Calculated properties

SiO2 on Si(001) (model 3), regular Si-Si bond with added S (charge 0; 1.5 Å into the Si from the interface; nearest its centre are S at 0.8 Å, Si at 1.8 Å and Si at 1.8 Å) in a stack / PBEsol on HSE06 geometries (remark: atoms' shifts narrowly missed their lab check; one small model of the interface) / initial-state Si 2p binding-energy shift caused by the defect (one atom 3.5 Å from the defect's centre) 0.41 eV / initial-state Si 2p binding-energy shift caused by the defect (one atom 3.6 Å from the defect's centre, the lower in value of 2 sorts there) -0.39 eV / initial-state Si 2p binding-energy shift caused by the defect (one atom 3.6 Å from the defect's centre, the higher in value of 2 sorts there) 0.30 eV / initial-state Si 2p binding-energy shift caused by the defect (mean over 4 atoms 3.7 Å from the defect's centre) 0.16 eV / initial-state O 1s binding-energy shift caused by the defect (one atom 3.8 Å from the defect's centre) 0.18 eV / initial-state Si 2p binding-energy shift caused by the defect (one atom 3.9 Å from the defect's centre) 0.16 eV